r2SCAN gives Ag1 In2 Mg4 (Cmmm) a mean Bader charge (Mg) of 1.41 e, a mean Bader charge (Ag) of -2.62 e and a mean Bader charge (In) of -1.52 e. r2SCAN gives Fe4 Ir1 Ti1 (F-43m) a volume of 12.8 Å³ per atom. HSE06 gives H1 I2 La1 (R3m) a computed band gap of 4.01 eV. r2SCAN gives B1 Ca1 Ir1 (Cmce) a states at Fermi level with spin-orbit coupling of 0.30 per eV per atom and a cohesive energy with spin-orbit coupling of 5.51 eV/atom.